SnSiGeO₆ (P1, No. 1), (010) in-plane biaxial strain of +2.4%
functional: GGA-PBEsol
effective mass of electrons: 0.47 mₑ

CaCdZn₄O₆ (Cm, No. 8)
functional: GGA-PBE
effective mass of electrons: 0.18 mₑ

ordered LiTa₀.₅Nb₀.₅O₃ (R3, No. 146), (0001) in-plane biaxial strain of +1.6%, no out-of-plane cell relaxation
functional: mBJ
remark: doubtful
effective mass of electrons: 1.92 mₑ

ordered Zn₀.₅Cd₀.₅Ga₂Se₄ (C2, No. 5), lattice fixed to that of ZnCdAl₄Se₈
functional: r2SCAN+rVV10
effective mass of electrons: 0.16 mₑ

WMo3O12 (Pm), +1.5% uniaxial strain along [100]
functional: r2SCAN+SOC
effective mass of electrons: 1.13 mₑ

La₂ScAlO₆ (R-3, No. 148), (0001) in-plane biaxial strain of +1.6%
functional: SCAN
remark: doubtful
effective mass of electrons: 2.24 mₑ

BiIn₃O₆ (R3, No. 146), (11-20) in-plane biaxial strain of +2.4%
functional: GGA-PBE
effective mass of electrons: 0.99 mₑ

PbGeSi₂O₈ (Pm, No. 6)
functional: GGA-PBEsol
effective mass of electrons: 0.29 mₑ

YAlO₃ (P6₃/mmc, No. 194), lattice fixed to that of InAlO₃
functional: GGA-PBEsol
effective mass of electrons: 0.42 mₑ

chalcopyrite ZnGeP₂, (001) in-plane biaxial strain of -1%
functional: GGA-PBE
effective mass of electrons: 0.22 mₑ

Ge2Si (Imm2)
functional: GGA-PBEsol
remark: doubtful
effective mass of electrons: 0.26 mₑ

BaS2 (C2/c)
functional: GGA-PBE
effective mass of electrons: 0.44 mₑ

BaZrPb₂O₇ (Imma, No. 74)
functional: GGA-PBE
effective mass of electrons: 0.27 mₑ

P₂Se₃, free-standing 2D crystal, uniaxial strain of +2% in the sheet plane, transverse to the shortest primitive vector
functional: GGA-PBE
remark: doubtful: it relaxed to a cell whose proportions differ from the given one's by over 8%
effective mass of electrons: 1.25 mₑ

ordered AlP₀.₆Sb₀.₄ (R3m, No. 160)
functional: SCAN
effective mass of electrons: 0.34 mₑ

ordered Ba₀.₅Ca₀.₅SnO₃ (P4/mmm, No. 123), lattice fixed to that of BaPbSn₂O₆
functional: GGA-PBE
effective mass of electrons: 0.15 mₑ

Sc₃GaO₆ (R3, No. 146), (11-20) in-plane biaxial strain of +3%, no out-of-plane cell relaxation
functional: GGA-PBEsol
remark: doubtful
effective mass of electrons: 1.60 mₑ

Zn₃SeTe₂ (C222₁, No. 20)
functional: GGA-PBEsol
effective mass of electrons: 0.09 mₑ

SrAl₂HfO₆ (Imm2, No. 44), lattice fixed to that of BaAl₂HfO₆
functional: GGA-PBE
effective mass of electrons: 1.13 mₑ

MgCdGa2Al2O8 (Imm2), -2% uniaxial strain along [100]
functional: GGA-PBEsol
effective mass of electrons: 0.29 mₑ

Cu₂InScO₄ (P-3m1, No. 164), (11-20) in-plane biaxial strain of -0.75%
functional: GGA-PBE
effective mass of electrons: 0.49 mₑ

ordered W₀.₅Mo₀.₅SSe (P-3m1, No. 164), +1% axial strain in the [1-100] direction
functional: GGA-PBEsol
remark: doubtful
effective mass of electrons: 0.71 mₑ

ordered Sn₀.₆₂₅Ge₀.₃₇₅O (Imm2, No. 44), (001) in-plane biaxial strain of +0.75%
functional: r2SCAN meta-GGA
effective mass of electrons: 0.26 mₑ

Zn2Ga2O5 (P63/mmc)
functional: GGA-PBE
effective mass of electrons: 0.18 mₑ

Al2O3 (R-3)
functional: r2SCAN meta-GGA
effective mass of electrons: 0.40 mₑ

hexagonal Gd₂O₃ (P-3m1, No. 164), (0001) in-plane biaxial strain of +2%
functional: GGA-PBEsol
remark: doubtful
effective mass of electrons: 3.08 mₑ

B₃AlIn₂N₆ (P31m, No. 157)
functional: DFT-LDA
effective mass of electrons: 0.33 mₑ

Ga6P5As (P3m1)
functional: GGA-PBE
effective mass of electrons: 0.18 mₑ

ordered MoS₁.₅Se₀.₅ (P3m1, No. 156)
functional: PBE+D2
effective mass of electrons: 0.57 mₑ

AlB7N8 (Cm), at 1 GPa
functional: PBE+D3(BJ)
effective mass of electrons: 1.93 mₑ

Ge3N4 (P31c), -2% biaxial strain in the (10-10) plane
functional: r2SCAN meta-GGA
effective mass of electrons: 0.27 mₑ

ordered W₀.₅Mo₀.₅S₂ (Pm, No. 6), (001) in-plane biaxial strain of +2.25%
functional: DFT-LDA
effective mass of electrons: 0.56 mₑ